Relaxed structures from a DFT study of one impact of a neutral 25 eV Cl atom on Si(100)-(2×1), with one F on each dimer atom; incident along the normal, aimed at a point 0.1 Å from the highest Si atom, on a line that passes 0.59 Å from F 1.5 Å above the top and 0.10 Å from Si at the top

They can include metastable forms, forms that only their symmetry keeps from distorting, and reference structures, such as a clean host or a free molecule. Many lattices were held, and may come from another functional. Learned potentials proposed many of the starting structures, and made any amorphous part.

A slab after an impact (1 Cl, 16 F, 32 H and 144 Si atoms, net moment 1 μB), relaxed in r2SCAN with the first 64 atoms held:
193
Lattice="10.8715 10.8715 0 -10.8715 10.8715 0 0 0 27.2" pbc="T T F"
H 0.805 0.805 2.004
H 1.912 1.912 2.004
H -1.914 3.522 2
H 3.523 3.523 2.004
H -0.804 4.632 2
H 4.63 4.63 2.004
H -4.63 6.241 2.004
H 0.804 6.24 2
H 6.241 6.241 2.004
H -3.523 7.348 2.004
H 1.914 7.35 2
H 7.348 7.348 2.004
H -7.35 8.957 2
H -1.912 8.959 2.004
H 3.522 8.957 2
H 8.959 8.959 2.004
H -6.24 10.068 2
H -0.806 10.066 2.004
H 4.632 10.068 2
H 10.066 10.066 2.004
H -4.632 11.675 2
H 0.805 11.677 2.004
H 6.24 11.675 2
H -3.522 12.786 2
H 1.912 12.784 2.004
H 7.35 12.786 2
H -1.914 14.393 2
H 3.523 14.395 2.004
H -0.804 15.503 2
H 4.63 15.502 2.004
H 0.804 17.111 2
H 1.914 18.221 2
Si 0 0 2.927
Si -2.718 2.718 2.927
Si 2.718 2.718 2.927
Si -5.436 5.436 2.927
Si 0 5.436 2.927
Si 5.436 5.436 2.927
Si -8.154 8.154 2.927
Si -2.718 8.154 2.927
Si 2.718 8.154 2.927
Si 8.154 8.154 2.927
Si -5.436 10.872 2.927
Si 0 10.872 2.927
Si 5.436 10.872 2.927
Si -2.718 13.589 2.927
Si 2.718 13.589 2.927
Si 0 16.307 2.927
Si -1.359 1.359 4.286
Si -4.077 4.077 4.286
Si 1.359 4.077 4.286
Si -6.795 6.795 4.286
Si -1.359 6.795 4.286
Si 4.077 6.795 4.286
Si -9.513 9.513 4.286
Si -4.077 9.513 4.286
Si 1.359 9.513 4.286
Si 6.795 9.513 4.286
Si -6.795 12.231 4.286
Si -1.359 12.231 4.286
Si 4.077 12.231 4.286
Si -4.077 14.948 4.286
Si 1.359 14.948 4.286
Si -1.359 17.666 4.286
Si -2.716 5.431 5.636
Si 0.025 8.137 5.614
Si -5.437 8.154 5.648
Si -8.158 10.872 5.636
Si -2.715 10.869 5.644
Si 2.724 10.867 5.63
Si -5.442 13.597 5.625
Si 0.002 13.592 5.647
Si 5.442 13.584 5.632
Si -2.721 16.314 5.63
Si 2.717 16.305 5.649
Si -0.004 19.028 5.632
Si -0.001 2.716 5.656
Si 2.715 5.427 5.661
Si 5.439 8.152 5.651
Si 8.153 10.867 5.652
Si -1.378 4.08 7.01
Si -4.072 6.786 6.995
Si 1.334 6.788 7.016
Si -6.809 9.511 6.999
Si -1.299 9.511 6.953
Si 4.064 9.512 7
Si -9.51 12.207 7.013
Si 1.387 12.232 6.985
Si 6.785 12.233 7.004
Si -4.079 12.262 6.978
Si -6.793 14.918 7.017
Si 4.09 14.935 6.991
Si -1.363 14.973 6.985
Si -4.075 17.646 7.006
Si 1.344 17.675 6.992
Si -1.354 20.365 7.007
Si -2.621 8.111 8.295
Si -5.487 10.933 8.331
Si 0.051 10.859 8.331
Si -2.734 13.635 8.335
Si -0.049 5.446 8.386
Si 2.699 8.154 8.355
Si 5.407 10.887 8.357
Si -8.148 13.547 8.381
Si 2.751 13.568 8.364
Si 8.135 13.59 8.37
Si -5.435 16.28 8.368
Si -0.023 16.337 8.362
Si 5.467 16.262 8.358
Si -2.702 18.99 8.361
Si 2.679 19.042 8.361
Si 0.009 21.712 8.374
Si -3.772 9.791 9.39
Si 6.783 9.5 9.638
Si -1.281 12.309 9.587
Si 1.371 14.962 9.64
Si 4.03 17.604 9.62
Si -1.343 1.366 9.681
Si 1.347 4.065 9.665
Si 4.039 6.76 9.675
Si -1.391 6.78 9.837
Si 1.357 9.502 9.752
Si -6.817 12.202 9.83
Si 4.067 12.213 9.797
Si -4.081 14.937 9.772
Si 6.77 14.911 9.785
Si -1.374 17.65 9.802
Si 1.329 20.343 9.793
F -4.517 8.83 10.664
Si 0.004 2.741 11.033
Si 2.656 5.425 11.035
Si 5.414 8.142 10.959
Si 8.142 10.861 10.964
Si -2.586 10.988 10.965
Si 0.027 13.619 10.97
Si 2.697 16.283 11.028
Si 0.036 8.139 11.148
Si -2.763 5.355 11.197
Si -8.189 10.797 11.193
Si 2.706 10.834 11.163
Si -5.436 13.586 11.163
Si 5.42 13.56 11.198
Si -2.745 16.291 11.182
Si -0.021 18.997 11.208
Si -5.758 7.76 11.363
Si 1.29 1.366 12.436
Si 4.022 4.119 12.427
Si 6.707 6.839 12.434
Si 4.102 9.415 12.446
Si -1.437 9.486 12.39
Si 9.435 9.559 12.447
Si -4.073 12.115 12.413
Si 1.248 12.215 12.409
Si -1.364 14.836 12.434
Si -1.278 4.072 12.506
Si 1.306 6.694 12.506
Si 6.853 12.155 12.453
Si 3.963 14.929 12.482
Si 1.362 17.555 12.497
Si -6.889 9.378 12.608
Si -4.174 6.604 12.659
Si -2.209 2.232 13.641
Si 4.901 5.928 13.635
Si 3.157 7.606 13.638
Si -3.22 8.538 13.605
Si 7.624 8.639 13.627
Si -4.926 10.251 13.615
Si 5.913 10.343 13.636
Si -0.564 11.297 13.608
Si 10.345 11.364 13.646
Si -2.269 13.01 13.622
Si 2.131 14.002 13.636
Si 0.433 15.724 13.648
Si 2.664 2.74 13.734
Si -0.489 5.872 13.842
Si 4.832 16.662 13.823
Si 3.12 18.422 13.816
F -7.22 12.642 14.579
F 5.303 5.554 15.147
F 8.003 8.246 15.139
F -2.851 8.302 15.15
F -0.177 10.938 15.128
F -2.631 13.393 15.14
F 2.851 8.014 15.166
F -5.177 10.61 15.16
F 5.543 10.703 15.16
F 10.722 10.961 15.159
F 8.247 13.415 15.163
F 2.466 13.59 15.154
F 0.064 16.087 15.171
F 5.075 16.224 15.346
F 2.716 18.753 15.334
Cl 0.395 5.024 15.564
